First-principles data

Calculations on orthorhombic MoAlP (Fdd2, orthorhombic) with r2SCAN meta-GGA yield an E_f of -0.4 eV per atom.
With r2SCAN+rVV10, we obtain for monoclinic Ba₃LaZr₂Ti₂N₈ (Cm, monoclinic) an E_f of -1.6 eV per atom.
With r2SCAN meta-GGA, we obtain for monoclinic Hf₄C₃ (C2/m, monoclinic) an E_f of -1.0 eV per atom.
Calculations on tetragonal La₂SnH (P4/nmm, tetragonal) with DFT-LDA yield an E_f of -0.8 eV per atom.